When EuPO3 (P-3m1) is calculated with r2SCAN+U, with Eu²⁺ and U = 5 eV, the position of the lowest unoccupied 4f level (r2SCAN+U) is 11.8 eV and the position of the highest occupied 4f level (r2SCAN+U) is 1.1 eV.

We ran r2SCAN+U, with Eu²⁺ and U = 5 eV on CaEuBeO3 (C2/m, monoclinic) and found that its position of the lowest unoccupied 4f level (r2SCAN+U) is 12.1 eV and its position of the highest occupied 4f level (r2SCAN+U) is 1.3 eV.

We ran r2SCAN+U, with Eu²⁺ and U = 5 eV on EuBrCl (Pnma, orthorhombic) and found that its position of the lowest unoccupied 4f level (r2SCAN+U) is 11.5 eV and its position of the highest occupied 4f level (r2SCAN+U) is 1.1 eV.

We ran r2SCAN+U, with Eu²⁺ and U = 5 eV on EuTeS3 (R3c, rhombohedral) and found that its position of the lowest unoccupied 4f level (r2SCAN+U) is 10.1 eV and its position of the highest occupied 4f level (r2SCAN+U) is -0.1 eV.

We ran r2SCAN+U, with Eu²⁺ and U = 5 eV on EuBe3Al2O7 (P3m1, trigonal) and found that its position of the lowest unoccupied 4f level (r2SCAN+U) is 12.4 eV and its position of the highest occupied 4f level (r2SCAN+U) is 1.8 eV.

We ran r2SCAN+U, with Eu²⁺ and U = 5 eV on LaEu2F7 (Imm2) and found that its position of the lowest unoccupied 4f level (r2SCAN+U) is 14.6 eV and its position of the highest occupied 4f level (r2SCAN+U) is 3.9 eV.

We ran r2SCAN+U, with Eu²⁺ and U = 5 eV on Eu2ZnH4Br2 (C2/c, monoclinic) and found that its position of the lowest unoccupied 4f level (r2SCAN+U) is 11.1 eV and its position of the highest occupied 4f level (r2SCAN+U) is 0.6 eV.